- AuRbSe2Te (space group C2/c): PBEsol (remark: doubtful) mean electronic relative permittivity 10.87, long-wavelength refractive index (mean over directions) 3.297
- BaISbSr (space group R3m): PBEsol (remark: doubtful) mean electronic relative permittivity 7.008, long-wavelength refractive index (mean over directions) 2.647
- C2H7N3S2 (space group P-1): r2SCAN mean electronic relative permittivity 3.848, long-wavelength refractive index (mean over directions) 1.962
- barium copper cadmium oxide Ba2Cu2Cd2O5 (space group C2/m): PBEsol (remark: doubtful) mean electronic relative permittivity 6.759, long-wavelength refractive index (mean over directions) 2.600
- Cs2I6Se (space group Fm-3m): r2SCAN+D3(BJ)-ATM (remark: doubtful) mean electronic relative permittivity 5.858, long-wavelength refractive index (mean over directions) 2.420
- Cs2TiI6 (space group Fm-3m): r2SCAN (remark: doubtful) mean electronic relative permittivity 4.626, long-wavelength refractive index (mean over directions) 2.151
- potassium silver gold oxide K2AgAuO2 (space group C2/m): EV93 mean electronic relative permittivity 3.440, long-wavelength refractive index (mean over directions) 1.855
- MgZn5Te6 (space group P3m1): PBEsol (remark: doubtful) mean electronic relative permittivity 8.498, long-wavelength refractive index (mean over directions) 2.915
- C6H6N2OTe2 (space group P2_1): AK13 (remark: doubtful) mean electronic relative permittivity 4.792, long-wavelength refractive index (mean over directions) 2.189
- magnesium zinc selenide MgZn5Se6 (space group P3m1), constrained to the MgZn5S6 lattice: PBEsol mean electronic relative permittivity 6.749, long-wavelength refractive index (mean over directions) 2.598
- B2GaInN4 (space group P3m1): r2SCAN (remark: doubtful) mean electronic relative permittivity 6.183, long-wavelength refractive index (mean over directions) 2.487
- ZnInPSe (space group R3m): N12 (remark: doubtful) mean electronic relative permittivity 8.502, long-wavelength refractive index (mean over directions) 2.916